Simulation summary

Task: estimate the r2SCAN meta-GGA result for tetragonal Sc-Zr-Cu compound Sc3ZrCu2 in P4/mmm ((001) biaxial strain, ε = +2.4%) (remark: doubtful).
Answer: E_strain 9.964 meV per atom